Computed values

| compound | space group | method | result |
|---|---|---|---|
| Al2AuPd6 | No. 69 | DFT-r2SCAN | (ρλ)_max (worst transport axis) 11.8 ×10⁻¹⁶ Ω m² |
| CeLaGeI2 | No. 156 | r2SCAN+rVV10 | formation enthalpy -1.4 eV/atom |
| In2Zn2Mg7 | No. 12 | DFT-r2SCAN | volume 21 Å3/atom |
| Sc3MnAl3Sn2 | P-62m | DFT-r2SCAN | electric field gradient (EFG) Vzz at tin nuclei -9.25 ×10²¹ V/m²; asymmetry parameter η of the Sn EFG tensor 0.00 |
| Sn2GaBa | No. 11 | DFT-r2SCAN | distance between the nearest gallium and tin atoms 2.73 angstrom; distance between the nearest barium and tin atoms 3.47 angstrom |
| SnPdMg6 | No. 123 | DFT-r2SCAN | reflectance at 450 nm 73 %; reflectance at 550 nm 70 %; reflectance at 633 nm 75 %; reflectance at 650 nm 75 % |
| RbKHfO3 | C2/c | DFT-r2SCAN | formation enthalpy -2.7 eV/atom |
| CoMn2 | No. 63 | DFT-r2SCAN | N(EF) 0.27 per eV per atom |
| ZnCuMn4N2 | No. 38 | DFT-r2SCAN | volume scaling exponent of the magnetic moment 0.78; bulk modulus 112 GPa |
| SmIrSi3 | I4mm | DFT-r2SCAN | reflectance at 450 nm 52 %; reflectance at 550 nm 53 %; reflectance at 633 nm 56 %; reflectance at 650 nm 56 % |
| Sc3CSb | Cmcm | DFT-r2SCAN | N(EF) 0.66 per eV per atom |
| Zr3HfN | No. 31 | DFT-r2SCAN | formation enthalpy -0.8 eV/atom |
| MoNb14Ti | No. 65 | DFT-r2SCAN | partial DOS of Ti 3d states at EF per eV and Ti atom 1.73; partial DOS of Nb 4d states at EF per eV and Nb atom 1.09; partial DOS of Mo 4d states at EF per eV and Mo atom 0.62 |
| Tl2Tm2PaSe6 | C2/m | r2SCAN+rVV10 | CBM effective mass 2.40 m0 |
| Ni2TaSe2S | No. 11 | r2SCAN+rVV10 | mean imaginary dielectric constant ε₂ due to interband transitions at wavelengths of 800 to 2500 nm 9.7 |
| NbBiO4 | No. 5 | DFT-r2SCAN | electron mass parallel to the a-axis 0.80 m0; effective electron mass in the b direction 1.4 m0; out-of-plane (⊥ ab) electron effective mass m* 8.4 m0 |